Computed values

DD-PBE0 on HSE06 geometries run on monoclinic hafnia, Ti_Hf-Ba_Hf complex, charge -1, spin 1/2, about C1 symmetry, nucleus: Hf with 7 O at 2.04 to 2.20 Å, 2.15 Å from the atom with the most spin (remark: this charge is never the stable one; the isotropic part lacks core polarization) finished: isotropic hyperfine coupling constant of ¹⁷⁷Hf = -10.8 MHz, dipolar ¹⁷⁷Hf hyperfine coupling constant T (A∥ = a_iso + 2T) = -0.57 MHz